Calculations on the gas-phase ligand exchange ScBr3 + SiCl(CH3)3 → ScBr2Cl + SiBr(CH3)3 with ωB97M-V//ωB97X-D3(BJ) (remark: not checked against measurements; the saddle lies below the separated products) yield an activation enthalpy at 298 K (from separated reactants, singlet path) of -6.5 kJ/mol.
Calculations on the gas-phase protolysis Ir(EtCp)(CO)2 + HI → IrI(CO)2 + EtCpH (EtCpH: 1-ethylcyclopentadiene) with ωB97M-V//ωB97X-D3(BJ) (remark: this method missed its lab check on activation energies) yield an activation enthalpy at 298 K (from separated reactants, singlet path) of 98.7 kJ/mol.